Compound  Space group  Method  Remark  Mixing energy relative to LuNbO$_4$ and LuNbS$_4$ in the C2/c structure [meV per atom]
monoclinic LuNbS₂O₂  No. 5  SCAN+rVV10  doubtful: it includes the strain energy of another functional's geometry  151.5